Simulation summary

HSE06@PBE gives a neutral Mo vacancy in a sheet of MoTe4Br (36-atom cell) an ionization potential of 5.24 eV.

PET-OMat-S (machine-learned potential) predicts that Ir2Ni (No. 164) has an atomic volume of 13.5 Å^3/atom.